First-principles data

We ran PBEsol on the (11-20) surface of AgCuClBr [P3m1] (4.0 Å film) and found that its theoretical E_gap is 1.5 eV.

When FeRhGe [P-62m] is calculated with rev-vdW-DF2, the theoretical E_gap is 0.0 eV.